Simulation summary

Sr2ZrO4 (space group No. 55) / SevenNet-l3i5 (machine-learned potential) / volume 15.4 Å³ per atom
BiSb3SeTe5 (space group Cm) / PBE+D3(BJ) / energy of formation -0.16 eV per atom